DFT results

Sr6MnO8 (Fm-3m) by r2SCAN+U → Sr-site Vzz 11.9 ×10²¹ V/m², Sr-site field-gradient asymmetry parameter 0.58, modulus of the strontium nuclear quadrupole coupling e²Qq/h 87.9 MHz, max. NQR freq. (Sr) 14.2 MHz, Mn-site Vzz 0.00 ×10²¹ V/m²
AgAlSe2 (P3m1) by DFT (r2SCAN) → Ag-site Vzz -9.06 ×10²¹ V/m², Ag-site field-gradient asymmetry parameter 0.00, Al-site Vzz 0.137 ×10²¹ V/m², Al-site field-gradient asymmetry parameter 0.00, modulus of the aluminum nuclear quadrupole coupling e²Qq/h 0.486 MHz, max. NQR freq. (Al) 0.146 MHz
Ti5Co6In (Cmmm) by DFT (r2SCAN) → In-site Vzz -2.32 ×10²¹ V/m², In-site field-gradient asymmetry parameter 0.28, modulus of the indium nuclear quadrupole coupling e²Qq/h 43.3 MHz, max. NQR freq. (In) 7.17 MHz
ordered InI0.25Cl0.75 (Cmmm) by r2SCAN+rVV10 → I-site Vzz 0.87 ×10²¹ V/m², I-site field-gradient asymmetry parameter 0.52, modulus of the iodine nuclear quadrupole coupling e²Qq/h 14.4 MHz, max. NQR freq. (I) 4.13 MHz
Rb2Li2PuO6 (R-3m) by DFT (r2SCAN) → Rb-site Vzz 1.79 ×10²¹ V/m², Rb-site field-gradient asymmetry parameter 0.00, modulus of the rubidium nuclear quadrupole coupling e²Qq/h 5.77 MHz, max. NQR freq. (Rb) 2.88 MHz, Li-site Vzz 0.42 ×10²¹ V/m², Li-site field-gradient asymmetry parameter 0.00
TiTa6W5 (Immm) by DFT (r2SCAN) → Ti-site Vzz 0.68 ×10²¹ V/m², Ti-site field-gradient asymmetry parameter 0.06, modulus of the titanium nuclear quadrupole coupling e²Qq/h 4.07 MHz, max. NQR freq. (Ti) 0.872 MHz
NbVCu (P21/m) by DFT (r2SCAN) → Nb-site Vzz 7.79 ×10²¹ V/m², Nb-site field-gradient asymmetry parameter 0.62, modulus of the niobium nuclear quadrupole coupling e²Qq/h 60.3 MHz, max. NQR freq. (Nb) 9.73 MHz, V-site Vzz 2.35 ×10²¹ V/m², V-site field-gradient asymmetry parameter 0.24
TlTaPS5 (C2/m) by r2SCAN+rVV10 → P-site Vzz -2.43 ×10²¹ V/m², P-site field-gradient asymmetry parameter 0.08